## silicon dioxide (SiO<sub>2</sub>) (space group C2/m, No. 12)
MACE-MPA-0 (machine-learned potential) results
relative energy (anatase structure taken as zero): 27.20 meV atom⁻¹

## fluorite TiO2 (space group Fm-3m)
DFT-PBEsol results
remark: doubtful: it includes the strain energy of another functional's geometry
relative energy (anatase structure taken as zero): 256.2 meV atom⁻¹

## cerium(IV) oxide (CeO<sub>2</sub>) (space group P4<sub>2</sub>/mnm, No. 136)
MACE-MPA-0 (machine-learned potential) results
relative energy (anatase structure taken as zero): -35.05 meV atom⁻¹